First-principles data

Calculations on AgSbSe (space group Pnma, orthorhombic) with r2SCAN+rVV10 yield a hole effective mass along b of 0.13 mₑ, an effective mass of holes in the c direction of 0.53 mₑ and a hole mass along the a-axis of 0.92 mₑ. With r2SCAN, we obtain for CrAgO3F (space group C2/m, monoclinic) a hole effective mass along b of 1.9 mₑ, a hole mass along the a-axis of 4.3 mₑ and an out-of-plane hole effective mass (⊥ ab) of 25 mₑ.